Computed values

amorphous In-Ga oxide (In:Ga = 2:1), In atom (bonded to 6 O; to 7 O without the defect; 3.93 Å from the defect) at interstitial H (charge +1; as a hydroxyl; nearest metals Ga at 2.5 Å, Ga at 2.6 Å, Ga at 2.6 Å, In at 2.8 Å and In at 2.9 Å); r2SCAN (remark: not checked against measurements; a learned potential made the glass; without the cell's charged background, about 0.2 eV higher per unit of positive charge; with the core hole its sign may differ); initial-state In 1s binding-energy shift (relative to its element's mean in the defect-free film) 0.45 eV; initial-state In 1s binding-energy shift (relative to the same atom without the defect) -0.12 eV
amorphous In-Ga-Zn oxide (In:Ga:Zn = 5:1:3), In atom (bonded to 5 O; 3.51 Å from the defect) at an O vacancy holding one H (charge +1; as H on metal; the missing O was bonded to 3 In and 1 Zn; nearest metals In at 1.9 Å, In at 2.5 Å, In at 2.5 Å, Zn at 2.6 Å and In at 3.3 Å); r2SCAN (remark: not checked against measurements; a learned potential made the glass; includes a lasting rearrangement of the glass; without the cell's charged background, about 0.2 eV higher per unit of positive charge; with the core hole its sign may differ); initial-state In 1s binding-energy shift (relative to its element's mean in the defect-free film) 0.31 eV; initial-state In 1s binding-energy shift (relative to the same atom without the defect) -0.11 eV